{"formula": "clean InAs(110) slab", "case": "etch step *InF + F2(g) → *InF-F + F (on 1 As), where F is shared with In (F2 splitting its F-F bond; once the site has reacted with 1 F2), simulation cell with a 1.57 nm² cross-section parallel to the surface", "xc": "ωB97M-V//r²SCAN+rVV10", "remark": "not checked against measurements; a barrierless path may exist; a higher saddle may lie on the way; a lower path may exist; the saddle covers only a later part of the step; the saddle covers only part of the step", "E_b,rev [eV]": 0.08}
{"formula": "bare (110)-oriented rutile GeO₂ surface", "case": "etch step *GeBr2 + HBr(g) → *GeBr2-Br + H (on 1 O) (HBr splitting its H-Br bond; once the site has reacted with 2 HBr), computational cell spanning 1.07 nm² in the surface plane", "xc": "r²SCAN+rVV10", "remark": "not checked against measurements; other bonds change too; sensitive to the slab's thickness; the product isn't quite the equation's", "E_a (reverse) [eV]": 0.34}
{"formula": "near-interface Si dangling bond (back bonds: 2 Si, 1 O) in HfSiO₄ on Si(001)", "case": "0.6 Å into the Si from interface 2, the lower (001) face of Si against HfSiO4, total charge +1, reaction: Si-H → bare Si + H in a nearby bond", "xc": "HISS", "remark": "one path at one site in one model; the products have a lower arrangement; the same calculation in HSE06 missed its lab check", "E_TS − E_FS [eV]": 0.59}
{"formula": "SiO₂(101) surface (α-cristobalite) bearing 4.9 OH/nm² as single silanols", "case": "reaction O-MoCl4* + H2O2 → O-MoCl3(OOH)* + HCl (co-reactant's ligand exchange; following O-H* + MoCl5 → O-MoCl4* + HCl; the grafted Mo is bonded to one O of the surface), cell cross-section 1.63 nm² parallel to the surface", "xc": "r²SCAN+rVV10", "remark": "this method missed its lab check on barriers; a lower path may exist; other bonds change too; the saddle may be that of another motion", "activation energy of the reverse reaction starting from the adsorbed products [eV]": 0.29, "overall activation energy, largest rise from any state to a later one, with desorption included [eV]": 1.11}
{"formula": "adsorbate-free AlAs(001)-c(4×4)β", "case": "reaction AsH3(g) → AsH2* + H* (dissociative adsorption) at the two atoms of one dimer (bare As and bare As), centrally placed dimer of its block, 1.28 nm² slab cell", "xc": "r²SCAN+rVV10", "remark": "this method missed its lab check on barriers; other bonds change too", "E_a (reverse) [eV]": 0.46}
{"formula": "clean (110) facet of GaP", "case": "etch step *GaBr2 + Br2(g) → *GaBr2-Br + Br (on 1 P), where Br is shared with Ga (Br2 splitting its Br-Br bond; once the site has reacted with 2 Br2), computational cell spanning 1.25 nm² in the surface plane", "xc": "rev-vdW-DF2//r²SCAN+rVV10", "remark": "not checked against measurements; a barrierless path may exist; a higher saddle may lie on the way; a lower path may exist; the molecule first splits at other atoms; the saddle covers only a later part of the step; the saddle covers only part of the step", "E_a (reverse) [eV]": 0.04}
{"formula": "amorphous Si₃N₄ surface terminated with 4.3 NH₂ and 4.3 NH per nm²", "case": "etch step (*N)2SiF2 + HCl(g) → (*N)SiClF2 + *NH (HCl breaking the Si-N back bond; once the site has reacted with 1 HF), at the Si atom initially bonded to two F (1.59, 1.60 Å) and two N (1.71, 1.73 Å), 1.71 Å bond cleaved, 1.16 nm² surface cell", "xc": "HSE06-D3(BJ)//r²SCAN+rVV10", "remark": "r2SCAN+rVV10 missed its lab check on barriers; a higher saddle may lie on the way; its edge-sharing tetrahedra may be unusually reactive; one patch of a glass that a learned potential made; one site of one small amorphous model; the saddle covers only a later part of the step; the saddle covers only part of the step; the saddle may be that of another motion; the surface is metastable, as it has a lower form", "E_a (reverse) [eV]": 0.88}
{"formula": "AlN(10-10) slab, otherwise clean", "case": "reaction In(CH3)2* + H* → InCH3* + CH4(g) (elimination from an adsorbed fragment; the group's CH3 leaves with the other site's H) at two bonded surface atoms (Al-H and N-In(CH3)2), calculated in a cell of 1.23 square nanometers", "xc": "HSE06-D3(BJ)//r²SCAN+rVV10", "remark": "not checked against measurements; a higher saddle may lie on the way; other bonds change too; the forward barrier counts from a state in which a bond has already changed; the saddle covers only a later part of the step; the saddle covers only part of the step; the surface rearranged as it relaxed", "E_a,rev (from adsorbed products) [eV]": 1.80}
{"formula": "near-interface Si dangling bond (back bonds: 2 Si, 1 O) in SiO₂ on Si(001)", "case": "1.2 Å into the Si from interface 1, total charge 0, reaction: Si-H → bare Si + H on a nearby anion", "xc": "HSE", "remark": "one path at one site in one model; the products have a lower arrangement; this method missed its lab check", "E_TS − E_FS [eV]": 0.40, "energy of the final state relative to the initial state [eV]": 2.68}
{"formula": "otherwise uncovered (10-10) surface of InN", "case": "reaction OH* + H* → O* + H2(g) (elimination from an adsorbed fragment; the group's H leaves with the other site's H) at two bonded surface atoms (In-OH and N-H), cell cross-section 1.61 nm² parallel to the surface", "xc": "r²SCAN+rVV10", "remark": "not checked against measurements; a spin crossing wasn't calculated; its electronic state is in doubt; the path's product lies well above the lowest; the surface rearranged as it relaxed", "activation energy of the reverse reaction starting from the adsorbed products [eV]": 0.26}
{"formula": "oxygen vacancy near the interface of nitridation-treated SiO₂ on the polar surfaces of 4H-SiC", "case": "0.4 Å into the amorphous SiO2 from interface 1, the Si face, (0001), of 4H-SiC against nitrided SiO2, total charge 0, reaction: Si-Si + NH3 → Si-NH2 + H-Si", "xc": "r²SCAN+rVV10", "remark": "one path at one site in one model; an end point may not be fully relaxed; may include a change elsewhere in the stack; not checked against measurements", "E_TS − E_FS [eV]": 1.34}
{"formula": "GaN(0001):Cl (3 Cl per 4 top Ga)", "case": "etch step *GaCl + *N + HF(g) + H2O(g) → *GaCl-F + *N-H + H2O(g), where F is shared with Ga and Ga (HF splitting its H-F bond over GaCl and N, with H2O as the proton's relay), initial N site coordination: 4 Ga at 1.93/1.94/1.95/1.98 Å, A_cell = 1.05 nm²", "xc": "RPBE//r²SCAN+rVV10", "remark": "not checked against measurements; a higher saddle may lie on the way; other bonds change too; the polar slab has an unscreened field; the product isn't quite the equation's; the saddle covers only a later part of the step; the saddle covers only part of the step", "E_a,rev (from the adsorbed products) [eV]": 1.01}
{"formula": "Si(100)-(2×1) passivated with one H per dimer atom (two per dimer)", "case": "etch step I(g) → I (on its neighbour Si), with the surface's Si-Si (the named bond) parted, and Si-H formed (the first reaction of I• near the Si-Si dimer bond of (*Si)2(*SiH)SiI), simulation cell with a 1.18 nm² cross-section parallel to the surface", "xc": "HSE06-D3(BJ)//r²SCAN+rVV10 with a ωB97M-V cluster correction", "remark": "r2SCAN+rVV10 missed its lab check on barriers; a barrierless path may exist; another bond may react more easily; semilocal DFT tends to lower or remove radicals' barriers; the etchant has already bound at the start; the saddle covers only part of the step; the saddle may be that of another motion", "E_b,rev [eV]": 0.26}
{"formula": "regular gallium–oxygen bond near the interface of SiO₂ on the polar faces of GaN", "case": "0.0 Å into the GaN from interface 1, the Ga face, (0001), of GaN against SiO2, total charge 0, reaction: Ga-O + H2O → Ga-OH + H-O", "xc": "r²SCAN", "remark": "one path at one site in one model; the end is hardly a minimum; not checked against measurements", "E_TS − E_FS [eV]": 0.00, "energy of the final state relative to the initial state [eV]": 0.13}
{"formula": "adsorbate-free 4H-SiC(11-20)", "case": "etch step CCl4(g) → CCl3 (on 1 Si) + Cl (on 1 Si), where the CCl3 is held only through its Cl, with no bond from its C to the surface (CCl4 breaking its C-Cl bond), simulation cell with a 1.07 nm² cross-section parallel to the surface", "xc": "HSE06-D3(BJ)//r²SCAN+rVV10", "remark": "not checked against measurements; a far lower form of the product probably exists", "E_b,rev [eV]": 0.45}
{"formula": "Ge(111) with a monolayer of H (one on each outermost Ge atom)", "case": "etch step (*Ge)GeF3 + HCl(g) → *GeH + GeClF3(g) (HCl breaking the last Ge-Ge back bond; once the site has reacted with 2 HF), computational cell spanning 1.25 nm² in the surface plane", "xc": "RPBE//r²SCAN+rVV10", "remark": "r2SCAN+rVV10 missed its lab check on barriers; may include the relief of strain in an etched pit", "reverse barrier height measured from the adsorbed product state [eV]": 1.59}